compound & space group & case & theory & remark & result \\
\hline
aqueous cleavage of the Si-O bond of Si(OSiH3)2(CH3)-OSiH3 (a cluster model of a low-k organosilicate) by acetic acid & - & 3 additional explicit waters, etchant concentration 1 mol/L, associative mechanism, alternative to the lowest-energy path located & r²SCAN-D4/SMD//B3LYP-D4 & this method missed its lab check & Gibbs energy of activation at 25 °C taken as the largest increase from the reactants or any preceding minimum 95.6 kJ mol⁻¹ \\
4H-silicon carbide & P6$_3$mc & nearest-neighbor B$_\text{Si}$–V$_\text{C}$ pair, 4H polytype, charge 0, spin 1/2, on the hexagonal site of C and the quasi-cubic site of Si, about Cs symmetry, nucleus: C with 4 Si at 1.88 to 1.89 Å, 4.83 Å from the atom with the most spin, mean of 2 alike & DFT-HSE06 & - & carbon-13 contact hyperfine coupling 26.1 MHz; axial component b of the carbon-13 hyperfine tensor (A∥ = a + 2b) 2.79 MHz; net unpaired spin inside the atomic Voronoi polyhedron 0.033 electrons; PAW-sphere s spin population of the atom 0.004 electrons; atomic p spin population ρ$_p$ (PAW sphere) 0.013 electrons \\